{"compound": "migration of atomic carbon into the Ru(10-15) stepped surface", "system": "C areal density 1.0 nm⁻², from the energetically preferred site in the top 2.15 Å to that 2.15–4.3 Å below the surface", "method": "rev-vdW-DF2", "remark": "not checked against measurements; not the effective barrier, as the route passes a lower minimum that would trap the atom", "transition-state energy relative to the initial state, excluding zero-point energy [eV]": 2.35}
{"compound": "inward nitrogen diffusion at NiAl(100) (Al-terminated)", "system": "most weakly bound atom of a 10.6 atoms/nm² N adlayer (7 per cell), the rest remaining adsorbed, from its most stable subsurface site within 2.15 Å of the surface to its most stable site at a depth of 2.15–4.3 Å", "method": "BEEF-vdW on rescaled rev-vdW-DF2 geometries", "remark": "not checked against measurements; metastable, as a structure with another adatom moved lies lower; not the effective barrier, as the route passes a lower minimum that would trap the atom", "transition-state energy relative to the initial state, excluding zero-point energy [eV]": 2.99}
{"compound": "outward diffusion of N at the Si-terminated C54-TiSi2(111) surface", "system": "axes a < b < c, 1.5 N atoms/nm², from its most stable site 2.15 to 4.3 Å deep to that up to 2.15 Å deep", "method": "BEEF-vdW on rescaled rev-vdW-DF2 geometries", "remark": "not checked against measurements; the clean surface is partly reconstructed; not the effective barrier, as the route passes a lower minimum that would trap the atom", "transition-state energy relative to the initial state, excluding zero-point energy [eV]": 0.51}
{"compound": "outward transport of silicon atoms at the Al3Ti (110) facet terminated by aluminum", "system": "1.4 Si/nm², subsurface (≤ 2.15 Å deep) → surface, most stable site of each", "method": "rev-vdW-DF2", "remark": "not checked against measurements; metastable, as a structure with a displaced host atom lies over 1 eV lower; the saddle leads to a state with a displaced host atom; not the effective barrier, as the route passes a lower minimum that would trap the atom", "transition-state energy relative to the initial state, excluding zero-point energy [eV]": 0.14}
{"compound": "outward diffusion of O at the N-terminated ε-TaN(10-11) surface", "system": "1.2 O atoms/nm², from the lowest-energy site at a depth of 2.15–4.3 Å to the lowest-energy site within 2.15 Å below the surface", "method": "rev-vdW-DF2", "remark": "not checked against measurements; the saddle leads to a state with a displaced host atom; not the effective barrier, as the route passes a lower minimum that would trap the atom", "transition-state energy relative to the initial state, excluding zero-point energy [eV]": 1.60}
{"compound": "migration of atomic nitrogen out toward the stepped (321) face of molybdenum", "system": "adsorbate density 5.4 N nm⁻² (3/cell), subsurface-to-surface path of the weakest-bound atom between its lowest-energy sites, initial depth up to 2.15 Å, remaining adsorbates on the surface", "method": "rev-vdW-DF2", "remark": "not checked against measurements; a whole plane shifted sideways, so it may depend on the slab's size; the highest saddle may be that of a move along the surface; the saddle leads to a state with another adatom moved; not the effective barrier, as the route passes a lower minimum that would trap the atom", "transition-state energy relative to the initial state, excluding zero-point energy [eV]": 0.65}
{"compound": "near-surface diffusion of O away from the bulk in Co/Si-terminated CoSi2(110)", "system": "adsorbate density 9.9 O nm⁻² (8/cell), subsurface-to-surface path of the weakest-bound atom between its lowest-energy sites, initial depth up to 2.15 Å, remaining adsorbates on the surface", "method": "rev-vdW-DF2", "remark": "not checked against measurements; metastable, as a structure with a displaced host atom lies lower; a lower minimum on the inner side makes the barrier from there higher; the saddle leads to a state with a displaced host atom; not the effective barrier, as the route passes a lower minimum that would trap the atom", "transition-state energy relative to the initial state, excluding zero-point energy [eV]": 0.91}
{"compound": "S in-diffusion at Si/Ti-terminated TiSi(210)", "system": "axes b < c < a, 1.0 S atoms/nm², from its most stable site up to 2.15 Å deep to that 2.15 to 4.3 Å deep", "method": "r2SCAN+rVV10 on rescaled rev-vdW-DF2 geometries", "remark": "not checked against measurements; metastable, as a structure with a displaced host atom lies over 1 eV lower; the saddle leads to a state with a displaced host atom; not the effective barrier, as the route passes a lower minimum that would trap the atom", "transition-state energy relative to the initial state, excluding zero-point energy [eV]": 1.22}